First-principles data

At the r2SCAN meta-GGA level, MgCd$_2$Zn$_3$S$_6$ (magnesium cadmium zinc sulfide) (No. 25) shows a lowest zone-center optical phonon frequency (negative if imaginary) of 41.58 cm^-1, a mean κ$_{lat}$ (T = 300 K) of 8.910 W/m-K and an average lattice thermal conductivity of the isotopically pure crystal at 300 K of 9.297 W/m-K.